First-principles data

Fe(C3H4N2)2(OH)(H2O)3²⁺ (aq), octahedral, sextet, ligand bound by 2 ring N, protonated at ring N ×2; ligand, in any protonation state: imidazole by ωB97M-V/SMD//B3LYP-D4 with no outer waters => Wiberg bond order of the Fe–N(ring) bond 0.29, bond order between iron and coordinated OH⁻ from Wiberg analysis 0.66, smallest Wiberg bond order among the Fe–OH2 bonds 0.15, greatest Fe–O_w Wiberg index among the water ligands 0.18